DFT results

With TASK, we obtain for Cd4O2SeS (I-4) a calculated band gap of 1.28 eV.